Calculated properties

compound, symmetry, system, method, remark, result
Fe₂Ni, P3̄m1, under biaxial strain of +2% in the (0001) plane, GGA-PBE, doubtful, E(ε) − E(0) 8.298 meV atom⁻¹
Mn₄Te₃Se, R3̄m, "+1.5% [0001] uniaxial strain, lateral dimensions fixed", MACE-MPA-0 (machine-learned potential), -, "E(ε) − E(0) 1.224 meV atom⁻¹; σ (uniaxial, tension positive) 1.126 GPa"